crystal & symmetry & experiment & method & result \\
\hline
tetragonal Pd5Cu2In2 & P4/mmm, No. 123 & - & r2SCAN & ρ 10.77 g/cm^3; E_hull (compound itself excluded from the hull) 35 meV/atom; crystal binding energy relative to isolated atoms 4.07 eV atom⁻¹; density of states at the Fermi level 0.27 per eV per atom \\
cubic Sr16Ni13H48 & Fm-3m, No. 225 & - & PBEsol & ρ 4.75 g/cm^3; E_hull (compound itself excluded from the hull) 1 meV/atom; density of states at the Fermi level 0.20 per eV per atom \\
orthorhombic CdZnSb2 & P212121, No. 19 & - & r2SCAN+rVV10 & ρ 6.63 g/cm^3; E_hull (compound itself excluded from the hull) 21 meV/atom; crystal binding energy relative to isolated atoms 2.20 eV atom⁻¹ \\
rhombohedral Ca3Sc4O8 & R-3m, No. 166 & - & HSE06 & ρ 3.76 g/cm^3; E_hull (compound itself excluded from the hull) 140 meV/atom \\
cubic Na3AgMo4O12 & Im-3, No. 204 & - & r2SCAN & ρ 5.47 g/cm^3; E_hull (compound itself excluded from the hull) 52 meV/atom; crystal binding energy relative to isolated atoms 5.15 eV atom⁻¹; density of states at the Fermi level 0.23 per eV per atom \\
beta-Y2Si2O7 & C2/m & density 4.05 g/cm³ (keiviite, monoclinic, thortveitite group) & r2SCAN & ρ 4.01 g/cm^3; crystal binding energy relative to isolated atoms 6.91 eV atom⁻¹ \\
tetragonal Rb2TlGaTe4 & I-42m, No. 121 & - & r2SCAN & ρ 5.42 g/cm^3; E_hull (compound itself excluded from the hull) 16 meV/atom; crystal binding energy relative to isolated atoms 2.70 eV atom⁻¹ \\
monoclinic Bi2Ge2O7 & P21/c, No. 14 & - & r2SCAN & ρ 6.71 g/cm^3; E_hull (compound itself excluded from the hull) 52 meV/atom; crystal binding energy relative to isolated atoms 4.51 eV atom⁻¹ \\
CaY5P2S4 & P-3m1 & - & r2SCAN & ρ 4.24 g/cm^3; E_hull (compound itself excluded from the hull) 6 meV/atom; crystal binding energy relative to isolated atoms 5.65 eV atom⁻¹; density of states at the Fermi level 0.31 per eV per atom \\
KCOF3 & P-3m1 & - & r2SCAN+rVV10 & ρ 2.16 g/cm^3; E_hull (compound itself excluded from the hull) 71 meV/atom; crystal binding energy relative to isolated atoms 4.47 eV atom⁻¹ \\
tetragonal MnCo2Al3 & P4/mmm, No. 123 & - & r2SCAN & ρ 5.84 g/cm^3; E_hull (compound itself excluded from the hull) 15 meV/atom; crystal binding energy relative to isolated atoms 4.36 eV atom⁻¹; density of states at the Fermi level 0.30 per eV per atom \\
orthorhombic Cu3AsO4 & Pmn21, No. 31 & - & r2SCAN+U & ρ 5.79 g/cm^3; E_hull (compound itself excluded from the hull) 43 meV/atom \\
rhombohedral Os2PoTe3 & R-3, No. 148 & - & r2SCAN+rVV10 & ρ 11.86 g/cm^3; E_hull (compound itself excluded from the hull) 91 meV/atom; crystal binding energy relative to isolated atoms 4.55 eV atom⁻¹ \\
rhombohedral Cr2Co4Ga7 & R-3m, No. 166 & - & r2SCAN & ρ 8.06 g/cm^3; E_hull (compound itself excluded from the hull) 12 meV/atom; crystal binding energy relative to isolated atoms 3.68 eV atom⁻¹; density of states at the Fermi level 0.38 per eV per atom \\
hexagonal TiVAl4B12 & P6/mmm, No. 191 & - & r2SCAN & ρ 3.73 g/cm^3; E_hull (compound itself excluded from the hull) 21 meV/atom; crystal binding energy relative to isolated atoms 5.77 eV atom⁻¹; density of states at the Fermi level 0.17 per eV per atom \\
BeIn4Se7 & C2 & - & r2SCAN & ρ 5.13 g/cm^3; E_hull (compound itself excluded from the hull) 8 meV/atom; crystal binding energy relative to isolated atoms 3.32 eV atom⁻¹ \\
B2 TiOs & Pm-3m & - & r2SCAN & ρ 13.52 g/cm^3; E_hull (compound itself excluded from the hull) -275 meV/atom; crystal binding energy relative to isolated atoms 7.21 eV atom⁻¹; density of states at the Fermi level 0.16 per eV per atom \\
rhombohedral MgBeSe2 & R3m, No. 160 & - & r2SCAN+rVV10 & ρ 3.71 g/cm^3; crystal binding energy relative to isolated atoms 3.87 eV atom⁻¹ \\
rhombohedral YZrN2 & R-3m, No. 166 & - & r2SCAN & ρ 6.58 g/cm^3; E_hull (compound itself excluded from the hull) -8 meV/atom; density of states at the Fermi level 0.23 per eV per atom \\
Sb(BO3)(TeO3) & P21 & - & r2SCAN+rVV10 & ρ 5.07 g/cm^3; E_hull (compound itself excluded from the hull) 37 meV/atom; crystal binding energy relative to isolated atoms 4.85 eV atom⁻¹ \\
TiSb & P63/mmc & - & r2SCAN & ρ 6.45 g/cm^3; E_hull (compound itself excluded from the hull) 57 meV/atom; crystal binding energy relative to isolated atoms 4.12 eV atom⁻¹; density of states at the Fermi level 0.49 per eV per atom \\
CuPt-ordered InGaP2 & R3m, No. 160 & - & r2SCAN & ρ 4.45 g/cm^3; E_hull (compound itself excluded from the hull) 42 meV/atom; crystal binding energy relative to isolated atoms 3.41 eV atom⁻¹ \\
orthorhombic C & Immm, No. 71 & density 2.25 g/cm³ (3D-polymerized body-centred orthorhombic, phase C, polycrystal, quenched from 13 GPa, 670 K, direct density measurement); C (phase not stated): cohesive energy 7.36 eV per atom (0 K) & r2SCAN+rVV10 & ρ 1.95 g/cm^3; E_hull (compound itself excluded from the hull) 426 meV/atom; crystal binding energy relative to isolated atoms 7.28 eV atom⁻¹ \\
Nb3Mo2ReAl2 & C2 & - & r2SCAN & ρ 9.21 g/cm^3; E_hull (compound itself excluded from the hull) 21 meV/atom; crystal binding energy relative to isolated atoms 5.97 eV atom⁻¹; density of states at the Fermi level 0.68 per eV per atom \\
orthorhombic Ca2LaInTe4 & Cmmm, No. 65 & - & r2SCAN & ρ 5.01 g/cm^3; crystal binding energy relative to isolated atoms 4.00 eV atom⁻¹ \\
hexagonal KIrO2 & P63/mmc, No. 194 & - & r2SCAN & ρ 8.49 g/cm^3; E_hull (compound itself excluded from the hull) 52 meV/atom; crystal binding energy relative to isolated atoms 4.54 eV atom⁻¹ \\
tetragonal CrO2 & I4/m, No. 87 & CrO2 (P42/mnm): density 4.8 g/cm³ (powder), cohesive energy 5.16 eV per atom & r2SCAN & ρ 4.02 g/cm^3; E_hull (compound itself excluded from the hull) 87 meV/atom; crystal binding energy relative to isolated atoms 5.15 eV atom⁻¹; density of states at the Fermi level 0.31 per eV per atom \\
alpha-WSi2 & - & density 9.86 g/cm³ & r2SCAN & ρ 9.91 g/cm^3; E_hull (compound itself excluded from the hull) -99 meV/atom; crystal binding energy relative to isolated atoms 6.08 eV atom⁻¹; density of states at the Fermi level 0.06 per eV per atom \\
chalcopyrite BeSiAs2 & I-42d & - & r2SCAN & ρ 4.10 g/cm^3; E_hull (compound itself excluded from the hull) -118 meV/atom; crystal binding energy relative to isolated atoms 3.85 eV atom⁻¹ \\
monoclinic V2O3(SeO3)2 & P21/c, No. 14 & - & r2SCAN & ρ 3.85 g/cm^3; E_hull (compound itself excluded from the hull) -2 meV/atom; crystal binding energy relative to isolated atoms 4.75 eV atom⁻¹ \\
ZrNbN2 & R-3m & - & r2SCAN & ρ 7.75 g/cm^3; E_hull (compound itself excluded from the hull) 108 meV/atom; crystal binding energy relative to isolated atoms 6.95 eV atom⁻¹; density of states at the Fermi level 0.35 per eV per atom \\
rhombohedral K2Hg3NiO6 & R-3, No. 148 & - & r2SCAN+U & ρ 6.78 g/cm^3; E_hull (compound itself excluded from the hull) 56 meV/atom \\